Simulation summary

PBEsol gives Zr<sub>4</sub>Co<sub>2</sub>N [Fd-3m] a bulk modulus K of 171 GPa.

r²SCAN+U gives Zn<sub>3</sub>Ni<sub>4</sub>Sb<sub>2</sub>O<sub>12</sub> [C2/c] a bulk modulus K of 164 GPa.

r2SCAN gives MgWIr2 [Fm-3m] a bulk modulus K of 244 GPa.

r2SCAN predicts that Al<sub>3</sub>CrO<sub>6</sub> [R3] has a bulk modulus K of 251 GPa.

r2SCAN predicts that Mn<sub>3</sub>Fe<sub>8</sub>Si<sub>5</sub> [Pm-3m] has a bulk modulus K of 236 GPa.

r²SCAN+U gives WMoO<sub>4</sub> [P2<sub>1</sub>/c] a bulk modulus K of 230 GPa.

r2SCAN gives Ca<sub>2</sub>RuIrO<sub>6</sub> [C2/m] a bulk modulus K of 177 GPa.

r2SCAN predicts that Ni<sub>4</sub>InSb [Cmcm] has a bulk modulus K of 154 GPa.

r²SCAN+rVV10 gives SrPdTeO6 [P-31c] a bulk modulus K of 109 GPa.

r2SCAN predicts that YThN2 [P4/mmm] has a bulk modulus K of 178 GPa.

r2SCAN gives Ti<sub>2</sub>V [I4/mmm] a bulk modulus K of 114 GPa.

r²SCAN+rVV10 predicts that CuInSnSe<sub>4</sub> [I-4] has a bulk modulus K of 37 GPa.

r2SCAN predicts that BaSr2Au2 [R-3] has a bulk modulus K of 29 GPa.

r2SCAN predicts that Zn<sub>4</sub>Ta<sub>2</sub>O<sub>9</sub> [P-3c1] has a bulk modulus K of 178 GPa.

r²SCAN+rVV10 predicts that chalcopyrite cadmium tin diarsenide has a bulk modulus K of 58 GPa.

r²SCAN+rVV10 predicts that Hg<sub>2</sub>CdSe<sub>3</sub> [Cc] has a bulk modulus K of 53 GPa.